Simulation summary

Formula & Space group & Case & Functional & Result \\
\hline
Ag$_{2}$AlSn$_{3}$Ge$_{3}$ & Cmcm & ISPIN = 1 & r2SCAN & calculated electronic band gap 0.00 eV \\
Ca$_{3}$RuO$_{5}$ & Cc & - & r2SCAN & saturation magnetisation μ_0M_s 0.00 T; lowest energy among non-FM spin configurations, referenced to FM -3 meV per magnetic atom \\